Simulation summary

Calculations on Ti2SnSr3O9 [P4/mmm, tetragonal] with DFT (LDA) (remark: doubtful) yield a directional harmonic mean hole mass ⟨1/mh*⟩⁻¹ of 1.151 mₑ.
Calculations on AlGaN2 [P3m1, trigonal] (-2% biaxial strain parallel to (0001)) with DFT-PBE yield a directional harmonic mean hole mass ⟨1/mh*⟩⁻¹ of 0.664 mₑ, an E_strain of 12.51 meV per atom and an average in-plane normal stress (+ tensile, − compressive) of -9.151 GPa.
Calculations on Ba3Zr2O7 [I4/mmm] (+3% shear strain between [110] and [001]) with DFT-PBEsol (remark: doubtful) yield a directional harmonic mean hole mass ⟨1/mh*⟩⁻¹ of 1.341 mₑ.
Calculations on Al3Ga2AsSb4 [Imm2, orthorhombic] with DFT-PBE yield a directional harmonic mean hole mass ⟨1/mh*⟩⁻¹ of 0.090 mₑ.